Simulation summary

1. Cu2CoGa [P4/mmm]: r2SCAN meta-GGA heat of formation 0.0 eV/atom
2. Li2PbPaCl8 [P-1]: r²SCAN+rVV10 electron density-of-states effective mass 11 m0, effective density of states in the conduction band at 300 K 9.4e+20 cm^-3, gap to the next-higher conduction band in the same spin channel 0.07 eV, exchange splitting between the conduction band minima of the two spin channels 0.32 eV, hole DOS effective mass 20 m0, effective valence band density of states (300 K) 2.3e+21 cm^-3
3. YbTi(PO4)2 [C2/m]: r²SCAN+U Fermi-level density of states 0.34 per eV per atom
4. P2O5 [P41212]: r²SCAN shifted to the HSE06 gap n_⊥c (λ = 589 nm) 1.69, refractive index at 589 nm for light polarized along c 1.68 [expt.: P2O5 (M form, R3c): refractive index = 1.469 (single crystal, at 589 nm, in the basal plane); P2O5 (phase not stated): refractive index = 1.471 (at 589 nm, along c)]
5. NpI₃ [Cmcm]: r²SCAN+rVV10 hole mass along the a-axis 0.88 m0, effective mass of holes in the b direction 7.0 m0
6. Cs₈BeZr₆Br₂₀ [Fm3̄m]: r²SCAN+rVV10 Cs-site V_zz -10.6 ×10²¹ V/m², η_Q(Cs) 0.00, absolute value of eQV_zz/h at the cesium nucleus 0.879 MHz, max. NQR freq. (Cs) 0.188 MHz, Be-site V_zz 0.00 ×10²¹ V/m², Zr-site V_zz -11.2 ×10²¹ V/m²
7. BaAuGa₂Si [Imm2]: r2SCAN meta-GGA Ba-site V_zz 1.40 ×10²¹ V/m², η_Q(Ba) 0.03, absolute value of eQV_zz/h at the barium nucleus 8.00 MHz, max. NQR freq. (Ba) 4.00 MHz, Si-site V_zz -1.07 ×10²¹ V/m², η_Q(Si) 0.21
8. InTe₂Se [P2₁/m]: r²SCAN+rVV10 unscreened Drude plasma energy 6.32 eV, minimum Drude plasma frequency over polarization directions 0.30 eV, energy of the lowest plasmon mode 15.84 eV, negative of the ratio of the real to the imaginary part of the permittivity at 633 nm 0.46, fraction of incident sunlight absorbed by an opaque specimen 31 %, T_lum (film thickness 10 nm) 30 %
9. ScNiRu₂C [P4/mmm]: r2SCAN meta-GGA interband ε_2 at 3 eV 24, interband ε_2 at 5 eV 10
10. C13H14BrNO3 [C2]: r²SCAN+rVV10 shifted to the HSE06 gap refractive index extrapolated to infinite wavelength 1.69, ε_∞ 2.87, optical constant n at 589 nm 1.72, zero-frequency electronic birefringence Δn(0) 0.076, optical birefringence at 589 nm 0.086, Abbe number V_d 36
11. TaBe₁₂ [I4/mmm]: r2SCAN meta-GGA Ta-site V_zz -5.68 ×10²¹ V/m², η_Q(Ta) 0.00, absolute value of eQV_zz/h at the tantalum nucleus 435 MHz, max. NQR freq. (Ta) 93.2 MHz
12. RhCuAuIn [Pmmm]: r2SCAN meta-GGA interband ε_2 at 3 eV 16, interband ε_2 at 5 eV 7.2